Formula	Case	Theory	Remark	Result
Cl-covered Si(001)-2×1, strained by +1.5% in its plane	reaction H2(g) + Cl* → H* + HCl(g) (exchange with a surface group; the two bonds swap partners) at a surface Si atom, 2.44 nm² cell	transition-state theory on ωB97M-V//r2SCAN+rVV10 with a CCSD(T) cluster correction	not checked against measurements	log10 of the rate in s⁻¹ per unoccupied site for gas-phase reactant at 1 Torr crossing the barrier at 400 °C -11.4; log10 of the rate in s⁻¹ per unoccupied site for gas-phase reactant at 1 Torr crossing the barrier at 600 °C -7.8; log10 of the rate in s⁻¹ per unoccupied site for gas-phase reactant at 1 Torr crossing the barrier at 800 °C -5.5; log10 of the rate in s⁻¹ per unoccupied site for gas-phase reactant at 1 Torr crossing the barrier at 1000 °C -4.0
clean GaAs(001) with the β2(2×4) reconstruction	reaction PH3(g) → PH2* + H* (dissociative adsorption) at the two atoms of one dimer (bare As and bare As), the dimer is a top one, 2.55 nm² cell	transition-state theory on rev-vdW-DF2//r2SCAN+rVV10	r2SCAN+rVV10 missed its lab check on barriers	log10 of the rate in s⁻¹ per unoccupied site for gas-phase reactant at 1 Torr crossing the barrier at 400 °C -4.1; log10 of the rate in s⁻¹ per unoccupied site for gas-phase reactant at 1 Torr crossing the barrier at 550 °C -2.9; log10 of the rate in s⁻¹ per unoccupied site for gas-phase reactant at 1 Torr crossing the barrier at 700 °C -2.0; lg(k/s⁻¹), adsorbed state → TS, at 400 °C 2.0; lg(k/s⁻¹), adsorbed state → TS, at 550 °C 3.9; lg(k/s⁻¹), adsorbed state → TS, at 700 °C 5.2
β-Si3N4(0001) with 6.0 NH2 and 6.0 NH per nm²	reaction N-WCl4* + NH3 → N-WCl3(NH2)* + HCl (co-reactant's ligand exchange; following N-H* + WCl5 → N-WCl4* + HCl; the grafted W is bonded to one N of the surface; one surface proton has also moved), 1.50 nm² cell	transition-state theory on HSE06-D3(BJ)//r2SCAN+rVV10	r2SCAN+rVV10 missed its lab check on barriers; the products lie above the transition state	log10 of the rate in s⁻¹ per unoccupied site for gas-phase reactant at 1 Torr crossing the barrier at 200 °C -1.7; log10 of the rate in s⁻¹ per unoccupied site for gas-phase reactant at 1 Torr crossing the barrier at 300 °C -1.1; log10 of the rate in s⁻¹ per unoccupied site for gas-phase reactant at 1 Torr crossing the barrier at 400 °C -0.7; lg(k/s⁻¹), adsorbed state → TS, at 100 °C -3.1; lg(k/s⁻¹), adsorbed state → TS, at 200 °C 0.1; lg(k/s⁻¹), adsorbed state → TS, at 300 °C 2.2
α-cristobalite SiO2(101) with 4.9 single silanols per nm²	etch step (*O)3SiF + SF4(g) → (*O)2SiF2 + *OSF3 (SF4 breaking the Si-O back bond), 1.63 nm² cell	transition-state theory on HSE06-D3(BJ)//r2SCAN+rVV10 with a ωB97M-V cluster correction	r2SCAN+rVV10 missed its lab check on barriers	log10 of the forward rate per vacant site (s⁻¹) from the gas at a reactant partial pressure of 1 Torr and 25 °C -14.9; log10 of the forward rate per vacant site (s⁻¹) from the gas at a reactant partial pressure of 1 Torr and 250 °C -8.3; log10 of the forward rate per vacant site (s⁻¹) from the gas at a reactant partial pressure of 1 Torr and 600 °C -4.6; log₁₀[k(25 °C)/s⁻¹] for reaction from the adsorbed complex -11.5; log₁₀[k(250 °C)/s⁻¹] for reaction from the adsorbed complex -1.6; log₁₀[k(600 °C)/s⁻¹] for reaction from the adsorbed complex 3.7
Si(001)-(2×1):H	reaction Si3H8(g) + H* → SiH3* + Si2H6(g) (exchange with a surface group; the molecule's Si atom gives one of its own H atoms to the leaving group, and takes the surface's) at a surface Ge atom next to Ge, 2.36 nm² cell	transition-state theory on r2SCAN+rVV10	not checked against measurements	log10 of the rate in s⁻¹ per unoccupied site for gas-phase reactant at 1 Torr crossing the barrier at 400 °C -9.9; log10 of the rate in s⁻¹ per unoccupied site for gas-phase reactant at 1 Torr crossing the barrier at 600 °C -7.2; log10 of the rate in s⁻¹ per unoccupied site for gas-phase reactant at 1 Torr crossing the barrier at 800 °C -5.5; log10 of the rate in s⁻¹ per unoccupied site for gas-phase reactant at 1 Torr crossing the barrier at 1000 °C -4.2; lg(k/s⁻¹), adsorbed state → TS, at 400 °C -0.8; lg(k/s⁻¹), adsorbed state → TS, at 600 °C 2.4
stepped 4H-SiC(0001) surface with bilayer steps, H-terminated except at the reaction site	reaction GeH4(g) → GeH3* + H* (dissociative adsorption; GeH3 goes to the C atom and H to the Si atom) at an atom of a step's edge and a top atom bonded to it (bare C and bare Si), 2.62 nm² cell	transition-state theory on r2SCAN+rVV10	this method missed its lab check on barriers	log10 of the rate in s⁻¹ per unoccupied site for gas-phase reactant at 1 Torr crossing the barrier at 1100 °C 3.0; log10 of the rate in s⁻¹ per unoccupied site for gas-phase reactant at 1 Torr crossing the barrier at 1350 °C 3.0; log10 of the rate in s⁻¹ per unoccupied site for gas-phase reactant at 1 Torr crossing the barrier at 1600 °C 3.1; lg(k/s⁻¹), adsorbed state → TS, at 1100 °C 10.6; lg(k/s⁻¹), adsorbed state → TS, at 1350 °C 10.8
hydroxylated α-Al2O3 substrate, (0001) face, bridging OH site density 15.3 nm⁻²	reaction O-H* + Si2Cl6 → O-Si(SiCl3)Cl2* + HCl (first ligand exchange; SiCl3 = trichlorosilyl), 1.37 nm² cell	transition-state theory on rev-vdW-DF2//r2SCAN+rVV10	r2SCAN+rVV10 missed its lab check on barriers	log10 of the rate in s⁻¹ per unoccupied site for gas-phase reactant at 1 Torr crossing the barrier at 100 °C -3.6; log10 of the rate in s⁻¹ per unoccupied site for gas-phase reactant at 1 Torr crossing the barrier at 200 °C -2.8; log10 of the rate in s⁻¹ per unoccupied site for gas-phase reactant at 1 Torr crossing the barrier at 300 °C -2.3; log10 of the rate in s⁻¹ per unoccupied site for gas-phase reactant at 1 Torr crossing the barrier at 400 °C -1.9
H-precovered GaN(0001), reaction site excepted	reaction NH3(g) + CH3* → NH2* + CH4(g) (exchange with a surface group; the molecule's H atom bonds to the surface group's C atom, and the rest of the molecule stays on the surface) at a surface In atom next to Ga, H on three top atoms in four, a neighbouring Ga bears H, 1.05 nm² cell	transition-state theory on ωB97M-V//r2SCAN+rVV10	not checked against measurements	log10 of the rate in s⁻¹ per unoccupied site for gas-phase reactant at 1 Torr crossing the barrier at 700 °C 3.1; log10 of the rate in s⁻¹ per unoccupied site for gas-phase reactant at 1 Torr crossing the barrier at 900 °C 2.9; log10 of the rate in s⁻¹ per unoccupied site for gas-phase reactant at 1 Torr crossing the barrier at 1100 °C 2.8; lg(k/s⁻¹), adsorbed state → TS, at 700 °C 5.0; lg(k/s⁻¹), adsorbed state → TS, at 900 °C 6.3; lg(k/s⁻¹), adsorbed state → TS, at 1100 °C 7.3
clean InP(001)-(2×4) in the mixed-dimer model	reaction Al(CH3)3(g) → Al(CH3)2* + CH3* (dissociative adsorption; Al(CH3)2 goes to the P atom and CH3 to the In atom) at the two atoms of one dimer (bare In and bare P), 2.77 nm² cell	transition-state theory on rev-vdW-DF2//r2SCAN+rVV10	r2SCAN+rVV10 missed its lab check on barriers	log10 of the rate in s⁻¹ per unoccupied site for gas-phase reactant at 1 Torr crossing the barrier at 700 °C 4.4
m-ZrO2(-111) fluorinated to 18.0 F per nm²	ligand transfer F* + SiHCl(CH3)2 → Cl* + SiHF(CH3)2, which hands Cl to a top Zr atom (originally bonded to 5 F and 3 O), 1.33 nm² cell	transition-state theory on rev-vdW-DF2//r2SCAN+rVV10	r2SCAN+rVV10 missed its lab check on barriers; a lower path may exist; the starting site has a lower form; the surface is metastable, as it has a lower form	base-10 logarithm of the forward rate per unoccupied site in s⁻¹, from the gas at 1 Torr, 150 °C -12.3; base-10 logarithm of the forward rate per unoccupied site in s⁻¹, from the gas at 1 Torr, 250 °C -9.9; base-10 logarithm of the forward rate per unoccupied site in s⁻¹, from the gas at 1 Torr, 350 °C -8.2; log10 of the rate coefficient in s⁻¹ for crossing the activation barrier from the adsorbed state, 150 °C -5.5; log10 of the rate coefficient in s⁻¹ for crossing the activation barrier from the adsorbed state, 250 °C -2.1; log10 of the rate coefficient in s⁻¹ for crossing the activation barrier from the adsorbed state, 350 °C 0.2
AlN(10-10) with adsorbed NH2 (one per top Al) and H (one per top N)	reaction N-AlCl2* + H → N-AlCl* + HCl (ligand's removal by a hydrogen atom; following N-H* + AlCl3 → N-AlCl2* + HCl; the grafted Al is bonded to one N and two NH2 of the surface), 0.93 nm² cell	transition-state theory on r2SCAN+rVV10	not checked against measurements; the products lie above the transition state	log10 of the rate in s⁻¹ per unoccupied site for gas-phase reactant at 1 Torr crossing the barrier at 100 °C -5.5; log10 of the rate in s⁻¹ per unoccupied site for gas-phase reactant at 1 Torr crossing the barrier at 200 °C -3.2; log10 of the rate in s⁻¹ per unoccupied site for gas-phase reactant at 1 Torr crossing the barrier at 300 °C -1.7; log10 of the rate in s⁻¹ per unoccupied site for gas-phase reactant at 1 Torr crossing the barrier at 400 °C -0.7; lg(k/s⁻¹), adsorbed state → TS, at 100 °C 0.1
2×1 reconstruction of the clean Ge(001) surface	reaction H2O(g) → OH* + H* (dissociative adsorption) at the two atoms of one dimer (bare Ge and bare Ge), 2.56 nm² cell	transition-state theory on HSE06-D3(BJ)//r2SCAN+rVV10	r2SCAN+rVV10 missed its lab check on barriers	log10 of the rate in s⁻¹ per unoccupied site for gas-phase reactant at 1 Torr crossing the barrier at 300 °C -0.6; log10 of the rate in s⁻¹ per unoccupied site for gas-phase reactant at 1 Torr crossing the barrier at 400 °C -0.2; log10 of the rate in s⁻¹ per unoccupied site for gas-phase reactant at 1 Torr crossing the barrier at 500 °C 0.2; lg(k/s⁻¹), adsorbed state → TS, at 300 °C 5.1; lg(k/s⁻¹), adsorbed state → TS, at 400 °C 6.1; lg(k/s⁻¹), adsorbed state → TS, at 500 °C 6.9
hydroxylated beta-Ga2O3 (010) surface with 5.8 terminal and 5.8 bridging OH groups per square nanometre	reaction O-H* + ZnCl2 → O-ZnCl* + HCl (first ligand exchange), 1.37 nm² cell	transition-state theory on RPBE//r2SCAN+rVV10	r2SCAN+rVV10 missed its lab check on barriers; a higher saddle may lie on the way; a lower path may exist; the saddle covers only a later part of the step	log10 of the rate in s⁻¹ per unoccupied site for gas-phase reactant at 1 Torr crossing the barrier at 400 °C -5.4
H-terminated Si(001)-(2×1) with a subsurface P neighbour (one atom, just below the reaction site)	reaction PH3(g) + H* → PH2* + H2(g) (exchange with a surface group; the two bonds swap partners) at a surface Si atom, 2.36 nm² cell	transition-state theory on HSE06-D3(BJ)//r2SCAN+rVV10	not checked against measurements; its electronic state is in doubt	log10 of the rate in s⁻¹ per unoccupied site for gas-phase reactant at 1 Torr crossing the barrier at 400 °C -9.6; log10 of the rate in s⁻¹ per unoccupied site for gas-phase reactant at 1 Torr crossing the barrier at 600 °C -6.5; log10 of the rate in s⁻¹ per unoccupied site for gas-phase reactant at 1 Torr crossing the barrier at 800 °C -4.5; log10 of the rate in s⁻¹ per unoccupied site for gas-phase reactant at 1 Torr crossing the barrier at 1000 °C -3.1; lg(k/s⁻¹), adsorbed state → TS, at 400 °C -2.2; lg(k/s⁻¹), adsorbed state → TS, at 600 °C 1.2
pristine monoclinic HfO2(-111)	etch step *Hf + *OH + HBr(g) → *Hf-Br + H2O(g) (HBr turning OH into H2O; once the site has reacted with 1 HBr), 1.31 nm² cell	transition-state theory on RPBE//r2SCAN+rVV10	not checked against measurements; the products lie above the transition state	base-10 logarithm of the forward rate per unoccupied site in s⁻¹, from the gas at 1 Torr, 600 °C 1.2